Task: estimate the MS-B86bl result for K₂Cs₂OBr₂ (I4/mmm, #139).
Answer: formation energy per atom -1.47 eV/atom

Q: What does hybrid DFT (HSE06) give for ZrHfC (P3m1, #156)?
A: The formation energy per atom is -0.73 eV/atom.

Task: estimate the hybrid DFT (HSE06) result for SnRuCo₂ (Fm3̄m, #225).
Answer: formation energy per atom -0.10 eV/atom

Task: estimate the DFT-LDA result for TaHfCSb (P6₃mc, #186).
Answer: formation energy per atom -0.65 eV/atom

Task: estimate the DFT (PBEsol) result for Mg2YSi2 (I4/mmm).
Answer: formation energy per atom -0.40 eV/atom

Task: estimate the DFT-LDA result for AuNb₂C (P6₃/mmc, #194).
Answer: formation energy per atom -0.48 eV/atom

Q: What does DFT (r2SCAN) give for beta-Nb2C (P-31m)?
A: The formation energy per atom is -0.61 eV/atom.
In experiments on Nb2C (Mo2C type, hexagonal, P63/mmc), the formation enthalpy is -190 kJ/mol (298 K).

Q: What does WC give for ordered Sn₀.₁₂₅Ge₀.₈₇₅ (I4̄2m, #121)?
A: The formation energy per atom is 0.02 eV/atom.